Task: estimate the r2SCAN+rVV10 result for C20H20N2NiO10 [P-1].
Answer: electron density-of-states effective mass 4.6 m_e, effective density of states at the conduction band edge at 300 K 2.5e+20 per cm³, energy separation to the next conduction band of the same spin 0.30 eV, spin splitting between the conduction band edges 0.03 eV, hole effective mass 18 m_e and density of states effective mass of holes 8.5 m_e